[LDA] RbKMgH4 in I4mm, (100) surface, 6.1 Å film: calculated bandgap energy = 2.30 eV
[PET-OMAD-S (machine-learned potential)] monoclinic Mg2Cd4Se5Te in Cm: volume = 28.5 Å3/atom
[r²SCAN] tetragonal ordered Ta0.5Nb0.5B in P4/mmm: density of states within about 0.4 eV of the Fermi energy = 0.198 states/eV per atom, alloy formation enthalpy from the Fm-3m parent compounds TaB and NbB = -0.758 meV/atom
[MGGAC] orthorhombic TaNbPd10Ag4 in Cmmm: calculated bandgap energy = 0.00 eV
[r2SCAN+rVV10+SOC] tetragonal Ba2Zn in I4/mmm, Mg-for-Zn substitution, 1/9 substitution: density of states within about 0.4 eV of the Fermi energy = 0.932 states/eV per atom
[r²SCAN] tetragonal PtAl4Si in P4/mmm, Ga-for-Si substitution, 1/4 substitution: density of states within about 0.4 eV of the Fermi energy = 0.254 states/eV per atom
[HSE06+D3(BJ)] VSeSH in Pm (remark: doubtful: it includes the strain energy of another functional's geometry): alloy formation enthalpy from the R3m parent compounds VSe2H and VS2H = 0.074 meV/atom
[HSE] orthorhombic BaCa2Sn(001) slab in Cmcm, film thickness 9.0 Å (remark: doubtful: it includes the strain energy of another functional's geometry): surface formation energy = 0.60 J m-2
[r²SCAN] tetragonal Ta3Mo2Rh in P4/mmm: density of states within about 0.2 eV of the Fermi energy = 0.614 states/eV per atom
[rev-vdW-DF2] HfSn3SSe7 in P3m1, neutral Se vacancy (site 4 of 7), 36-atom cell, from the pure elements: energy of formation = 1.10 eV
[r2SCAN+rVV10] monoclinic Mg11MnB4N12 in Cm, two solute atoms near each other: total spin moment per cell = 8 μ_B, maximum site-projected spin moment = 3.881 μ_B
[r²SCAN] monoclinic Zr4Ta2C5 in C2/m: density of states within about 0.4 eV of the Fermi energy = 0.275 states/eV per atom
[GGA-PBEsol] orthorhombic BaSnO3 in Imma, Ga-for-Sn substitution, 1/6 substitution: calculated largest eigenvalue gap in the neighborhood of the Fermi level = 1.077 eV, calculated energy of the lowest unoccupied state relative to the highest occupied state = 0.000 eV [lab value: undoped BaSnO3 (perovskite, Pm-3m): band gap = 3.1 eV]
[GGA-PBEsol] hexagonal MgGa in P-6m2: calculated bandgap energy = 0.00 eV
[GGA-PBEsol] tetragonal Ti2Au3(100) slab in P4/nmm, film thickness 11.8 Å: density of states within about 0.2 eV of the Fermi energy = 0.808 states/eV per atom, spin polarization near EF = 18.99 %, maximum site-projected spin moment = 1.018 μ_B
[r²SCAN] tetragonal BaV2P2 in I4/mmm, Mo-for-vanadium substitution, 1/10 substitution: a-axis length = 3.812 Å, c lattice constant = 13.66 Å, ⟨dNN⟩ (dopant site, 8-fold coordination) = 2.572 Å, volumetric strain based on volume per atom = 0.471 %